r2SCAN+rVV10 shifted to the HSE06 gap gives Rb2PbZn2Se4 [C2/m, No. 12] a 589 nm index of refraction with vibration direction nearly normal to (001) of 2.59, a refractive index at 589 nm for light polarized along b of 2.68 and a refractive index n at 6° from [100] (λ = 589 nm) of 2.72.
r2SCAN+rVV10 predicts that Rb2Yb2SbAs [P4mm] has an E_hull of 64 meV per atom, an E_coh per atom of 2.96 eV per atom, a theoretical density of 5.41 g/cm3 and a SOC-corrected formation energy of -0.936 eV per atom.
r2SCAN+rVV10 gives MgGa2Br2Cl6 [P-3, No. 147] an EFG Vzz (Mg) of -0.077 ×10²¹ V/m², an asymmetry parameter of the electric field gradient at Mg of 0.00, a size of the Mg NMR quadrupolar coupling CQ of 0.372 MHz, a highest NQR transition frequency for Mg of 0.111 MHz, an EFG Vzz (Ga) of -5.78 ×10²¹ V/m² and an asymmetry parameter of the electric field gradient at Ga of 0.00.
r²SCAN predicts that SrLa12Ni6 [Im-3, No. 204] has a volume per atom of 30.2 Å3/atom.
r2SCAN+rVV10 predicts that C4H10Bi [P21/c] has a volume per atom of 9.6 Å3/atom.
r²SCAN predicts that Hf2RhAl3 [P63/mmc, No. 194] has a plasma energy of 3.24 eV, a vF,rms of 3.28 ×10⁵ m/s, a figure of merit ρ0λ of 17.7 ×10⁻¹⁶ Ω m², an ωp,min of 2.40 eV, a plasma frequency along the direction where it is highest of 4.46 eV and a best-axis ρλ of 10.4 ×10⁻¹⁶ Ω m².
r²SCAN predicts that CsAgSiF6 [P312, No. 149] has a theoretical density of 3.71 g/cm3.
r²SCAN predicts that ordered Zr0.5Ti0.5Ta [F-43m, No. 216] has a mean atoms-in-molecules (AIM) basin volume for Zr of 16.4 Å³, a mean atoms-in-molecules (AIM) basin volume for Ti of 12.8 Å³ and a mean atoms-in-molecules (AIM) basin volume for Ta of 23.6 Å³.
r²SCAN gives trippkeite (copper(II) metaarsenite) a hole effective mass along the c axis of 1.0 m₀.
r²SCAN predicts that CuMg30AlO32 [P4/mmm, No. 123] has a single-crystal elastic constant C11 of 299 GPa, a single-crystal elastic constant C12 of 109 GPa, a single-crystal elastic constant C13 of 98.3 GPa, a single-crystal elastic constant C33 of 301 GPa, a single-crystal elastic constant C44 of 150 GPa and a single-crystal elastic constant C66 of 152 GPa.
r2SCAN+rVV10 shifted to the HSE06 gap gives C15H14BrMnN2O3S [P-1, No. 2] a direct optical absorption onset E_onset at 1 μm⁻¹ of 3.69 eV, a calculated absorption onset relative to the band gap of 0.04 eV, a direct optical absorption onset E_onset at 10 μm⁻¹ of 3.95 eV, a coefficient of direct absorption for 589 nm light of 0.00 per μm and a photovoltaic efficiency limit of a 0.5 μm film from direct optical transitions of 0.6 %.
r2SCAN+rVV10 gives La8SnAs5 [I-4, No. 82] a ΔEf of -1.44 eV per atom.
r2SCAN shifted to the HSE06 gap + spin-orbit coupling gives Pb3SnBr6Cl2 [C2/m, No. 12] a calculated absorption onset relative to the band gap of 0.25 eV, a direct optical absorption onset E_onset at 10 μm⁻¹ of 2.89 eV, a coefficient of direct absorption for 589 nm light of 0.00 per μm and a photovoltaic efficiency limit of a 0.5 μm film from direct optical transitions of 12.6 %.
r²SCAN predicts that Au2ZnBi [P21/m] has an elastic shear modulus of 21.4 GPa, a Young's modulus of 59.5 GPa, a Poisson's ratio (μ) of 0.39, a theoretical density of 13.6 g/cm3, a bulk modulus −V(∂P/∂V) of 87.6 GPa and an elastic anisotropy index Aᵁ of 0.98.
r²SCAN predicts that CaNi2As2 [P4/nmm] has a ΔEf of -0.72 eV per atom.
r²SCAN gives SrPd(PO4)2 [P-3, No. 147] a single-crystal elastic constant C15 of -6.2 GPa.
r2SCAN+rVV10 gives Si2SeS3 [Cm] a density of states effective mass for electrons of 1.5 m₀, an electron effective density of states (Nc) at 300 K of 4.7e+19 cm⁻³, an energy difference between the first and second conduction bands of 1.06 eV, a hole effective mass of 1.8 m₀, a valence-band density-of-states effective mass of 3.2 m₀ and a valence band effective density of states Nv at 300 K of 1.4e+20 cm⁻³.
r2SCAN+rVV10 predicts that C15H10N2OS [P-1, No. 2] has a minimum C–H interatomic distance of 1.08 Å, a minimum C–N interatomic distance of 1.16 Å, a minimum C–O interatomic distance of 1.35 Å, a C–C nearest-neighbor distance of 1.38 Å and a minimum C–S interatomic distance of 1.72 Å.
r²SCAN gives Y6Mn2In [Immm] a mean atoms-in-molecules (AIM) basin volume for Y of 22.8 Å³, a mean atoms-in-molecules (AIM) basin volume for Mn of 32.8 Å³ and a mean atoms-in-molecules (AIM) basin volume for In of 46.5 Å³.
r²SCAN predicts that Mg6Zn2Al [Immm] has a Zn–Zn nearest-neighbor distance of 2.48 Å, a minimum Mg–Zn interatomic distance of 2.69 Å, a minimum Zn–Al interatomic distance of 2.83 Å and a minimum Mg–Al interatomic distance of 2.91 Å.
r2SCAN+rVV10 gives Rb2Sm2PaTe6 [C2/m] a ΔEf of -1.49 eV per atom.
r²SCAN predicts that MnHfN2 [I41/amd, No. 141] has a Pugh's ratio B/G of 1.47, a longitudinal acoustic velocity of 6.21 km s⁻¹, a transverse acoustic velocity of 3.71 km s⁻¹, a Debye sound velocity vD of 4.11 km s⁻¹, a Debye temperature of 545 K and a minimal lattice thermal conductivity (k_min) of 1.5 W/(m K).
r2SCAN+rVV10 predicts that Cs2Pa2USe6 [C2/m, No. 12] has a 6d-projected local density of states at the Fermi level per eV per protactinium atom of 0.33, a 5f-projected local density of states at the Fermi level per eV per protactinium atom of 0.85, a 6d-projected local density of states at the Fermi level per eV per uranium atom of 0.17, a 5f-projected local density of states at the Fermi level per eV per uranium atom of 0.12 and a 4p-projected local density of states at the Fermi level per eV per selenium atom of 0.025.
r²SCAN gives Sc3FeZn2 [P4/mmm, No. 123] an ε2 at 3 eV excluding the intraband (Drude) term of 13 and an ε2 at 5 eV excluding the intraband (Drude) term of 7.8.
r2SCAN+rVV10 gives Rb3CuCl4 [Pmn21, No. 31] a ΔEf of -1.79 eV per atom.
r²SCAN predicts that BiMnIn2S6 [P-1, No. 2] has a density of states effective mass for electrons of 2.4 m₀, an electron effective density of states (Nc) at 300 K of 9e+19 cm⁻³, a ΔE to next CB (same spin) of 0.00 eV, a hole effective mass of 2.3 m₀, a valence-band density-of-states effective mass of 3.3 m₀ and a valence band effective density of states Nv at 300 K of 1.5e+20 cm⁻³.
r2SCAN+U+rVV10 gives CoSbO2I [P21/m, No. 11] an electron effective mass m* of 7.10 m₀.
r²SCAN predicts that BaNiAuSn2 [P4/nmm, No. 129] has an EFG Vzz (Ba) of 1.50 ×10²¹ V/m², an asymmetry parameter of the electric field gradient at Ba of 0.00, a size of the Ba NMR quadrupolar coupling CQ of 8.55 MHz, a highest NQR transition frequency for Ba of 4.27 MHz, an EFG Vzz (Ni) of -2.08 ×10²¹ V/m² and an asymmetry parameter of the electric field gradient at Ni of 0.00.
r2SCAN+U predicts that CsCePdCl6 [C2, No. 5] has an electron occupation of the 5p subshell per cesium atom of 6.0, an occupied Cs 5p band center relative to the valence band maximum of -7.64 eV, an electron occupation of the 5d subshell per cerium atom of 1.5, an electron occupation of the 4f subshell per cerium atom of 1.2, an occupied Ce 4f band center relative to the valence band maximum of -0.17 eV and an electron occupation of the 4d subshell per palladium atom of 8.8.
r2SCAN+rVV10 predicts that C11H11N3S2 [P-1] has a density of states effective mass for electrons of 3.3 m₀, an electron effective density of states (Nc) at 300 K of 1.5e+20 cm⁻³, an energy difference between the first and second conduction bands of 0.07 eV, a hole effective mass of 13 m₀, a valence-band density-of-states effective mass of 10 m₀ and a valence band effective density of states Nv at 300 K of 8.4e+20 cm⁻³.
r²SCAN gives La2MgIn [Pmmm, No. 47] an ε2 at 3 eV excluding the intraband (Drude) term of 9.4 and an ε2 at 5 eV excluding the intraband (Drude) term of 5.8.
r²SCAN gives Ca2MnWN4 [Pmn21, No. 31] a cohesive energy with SOC of 5.30 eV per atom.